Simulation summary

When F on O's site next to a vacancy of Zr in ZrSiO4 (space group I41/amd) (charge 0, spin 1/2, about C1 symmetry, nucleus: Zr with 8 O at 1.98 to 2.41 Å, 2.41 Å from the atom with the most spin) is calculated with HSE06 hybrid DFT (remark: this charge is never the stable one; the isotropic part is numerically unsure by about 3 MHz; the isotropic part lacks core polarization), the ⁹¹Zr principal hyperfine coupling constant of smallest magnitude is 6.45 MHz, the A(⁹¹Zr) principal value (middle in magnitude) is 6.86 MHz and the A(⁹¹Zr) principal value (largest in magnitude) is 7.47 MHz.
We ran HSE06 hybrid DFT on Co at the Zr position in monoclinic zirconia (space group P21/c) (charge +2, spin 5/2, about C1 symmetry, nucleus: Zr with 7 O at 2.02 to 2.28 Å, 3.93 Å from the atom with the most spin) (remark: hardly checked against measurements for such a metal; a lower, rearranged state exists; the ground state is unsure; the isotropic part is numerically unsure by about 3 MHz; the isotropic part lacks core polarization) and found that its ⁹¹Zr principal hyperfine coupling constant of smallest magnitude is 3.76 MHz, its A(⁹¹Zr) principal value (middle in magnitude) is 4.14 MHz and its A(⁹¹Zr) principal value (largest in magnitude) is 4.25 MHz.